CdMg₂SeTe₂ (space group I4̄m2) | TASK | average electron effective mass 0.22 m0
Hg2Zn3S2Te3 (space group R3m) | r²SCAN | atomic volume 27.5 Å3/atom
Cs2Na2OAt2 (space group I4/mmm) | SG4 | calculated Eg 1.24 eV
AuCNS (space group R3m) | r²SCAN | average electron effective mass 0.53 m0